Simulation summary

Sn8GePb7 (P-4), at 1 GPa / DFT (PBEsol) / density of states within about 0.4 eV of the Fermi level 0.194 states/eV per atom
Sr3Al2O6 (tristrontium aluminate) (I4/mmm, #139) / hybrid DFT (HSE06) / electron effective mass 0.58 electron masses
CuK2C2O6 (Fdd2, #43), under an applied pressure of 9 GPa / DFT (r2SCAN) (remark: doubtful: the result may have an error that comes from the set-up or the analysis) / hole mass (harmonic mean over directions) 4.562 m_e
HgCd6S7 (R3m, #160) / DFT (r2SCAN) / density 5.103 g/cm³ / mean distance to the nearest neighbour 2.549 Å / lattice constant a 4.167 Å / lattice constant c 71.38 Å / mean distance from the S site to its 4 nearest neighbours 2.551 Å